With DFT-r2SCAN, we obtain for hexagonal Zn₆TiHf (No. 187) a ⟨q_Bader⟩(Hf) of 1.36 e, a ⟨q_Bader⟩(Ti) of 1.27 e and a ⟨q_Bader⟩(Zn) of -0.44 e.

Calculations on MgNi7P2 (I4/mmm) with DFT-r2SCAN yield a dNN(Ni–P) of 2.18 Å and a dNN(Mg–Ni) of 2.56 Å.

Calculations on HgFe2Br6Cl2 (P-3) with r2SCAN+U+rVV10 shifted to the HSE06 gap yield a RI (long-wavelength limit) of 2.02, an electronic dielectric constant of 4.09, a refractive index at a wavelength of 589 nm of 2.19, a Δn(λ → ∞) of 0.008, an optical anisotropy Δn (589 nm) of 0.012 and a direct absorption edge (α = 1 μm⁻¹) of 2.75 eV.

With DFT-HSE06, we obtain for monoclinic NaYbB₄H₁₆ (No. 15) a calculated bandgap energy of 4.29 eV.

With DFT-r2SCAN, we obtain for Hf3Pt4Sb4 (I-42m) a mean Bader atomic volume of hafnium of 14.2 Å^3, a mean Bader atomic volume of platinum of 26.2 Å^3 and a mean Bader atomic volume of antimony of 26.2 Å^3.

Calculations on orthorhombic HfPdBaSe₃ (No. 63) with DFT-r2SCAN yield an E(VB) − E(VB−1) of 0.26 eV.

Calculations on tin-119 Mössbauer spectra of hexagonal SnCaBa (No. 189) with DFT-r2SCAN yield an average isomer shift relative to CaSnO₃ or SnO₂ of 1.82 mm/s.

Calculations on MgCrB14 (Imma) with DFT-r2SCAN yield a cell volume per atom of 7.7 A^3/atom.

Calculations on orthorhombic GaK (No. 62) with DFT-r2SCAN yield a perceptual lightness L* of 69, an a* (CIELAB colour) of -5, a b* value of -3 and a chroma (C*ab) of 6.

With DFT-r2SCAN, we obtain for Pd4Cu3Zn2 (P-3m1) a calculated bandgap energy of 0.00 eV.

Calculations on monoclinic PuRbP₂S₇ (No. 14) with DFT-r2SCAN yield a mean Bader atomic volume of rubidium of 29.3 Å^3, a mean Bader atomic volume of plutonium of 20.6 Å^3, a mean Bader atomic volume of phosphorus of 10.1 Å^3 and a mean Bader atomic volume of sulfur of 30.4 Å^3.

With DFT-r2SCAN, we obtain for orthorhombic Pd₆Fe₂Sb (No. 69) a highest spin moment in any atom-centred sphere of 3.46 μ_B.